We ran HSE06 on the O–Si(IV)–O migration pathway of silicon at the interface between (110) silicon and SiO₂ at a strain of +3.2% (model C, around site 1, 123° and 144° Si–O–Si angles) and found that its ΔE_f referenced to the same atom in the Si crystal is 3.39 eV, its ΔE of the hop is -0.890 eV and its energy barrier for the hop is 0.15 eV.